| crystal | symmetry | method | net magnetization [Bohr magnetons per atom] |
|---|---|---|---|
| KY(CO3)2 (potassium yttrium carbonate) | R-3 | r2SCAN+rVV10 | 0.00 |
| BaGd2CuO5 | P4/mbm | DFT (PBE) | 0.00 |
| V5C4 | I4/m | DFT (PBEsol) | 0.00 |
| Hf3Ti2Ga3 | P63/mcm | r2SCAN meta-GGA | 0.21 |